Computed values

formula	system	method	shortest bond from adsorbate F to surface Mo [Å]	shortest bond from adsorbate W to surface O [Å]	largest change in W-F bond length on adsorption [Å]
WF6 adsorbed on Mo(110), with half a layer of O in threefold hollows (2×1)	coverage 0.89 per nm², intact	r2SCAN+rVV10	2.17	1.97	0.243